DFT results

P-doped Si (3.5×10¹⁴ cm⁻³); effective-mass theory with HSE06 parameters and dopant level; EB 36.1 meV; RMS radius 3.14 nm
Ga-doped Si (8×10¹⁵ cm⁻³) at +0.35% strain; VASP (PBEsol); EB 42.4 meV; RMS radius 2.56 nm; impurity freeze-out temperature 105 K
GaP:Mg ([Mg] = 1×10¹³ cm⁻³, ε = +0.5%); VASP (r²SCAN); EB 45.5 meV; RMS radius 2.47 nm
Si with 4×10¹³ cm⁻³ Al at +0.3% strain; VASP (PBEsol); EB 41.5 meV; RMS radius 2.63 nm; impurity freeze-out temperature 54.5 K
strained Si:B (N_B = 4×10¹⁴ cm⁻³, ε = +0.45%); VASP (r²SCAN); EB 34.1 meV; RMS radius 3.07 nm; impurity freeze-out temperature 60.3 K
InP containing 1.1×10¹⁵ zinc atoms per cm³ and subjected to +0.6% strain; VASP (r²SCAN); EB 38.0 meV; RMS radius 2.64 nm
GaP:C ([C] = 4×10¹³ cm⁻³, ε = +0.5%); VASP (PBEsol); EB 44.8 meV; RMS radius 2.52 nm; impurity freeze-out temperature 58.0 K
InP containing 1.2×10¹⁵ mercury atoms per cm³ and subjected to +0.52% strain; VASP (PBEsol); EB 49.8 meV; RMS radius 2.19 nm; impurity freeze-out temperature 91.7 K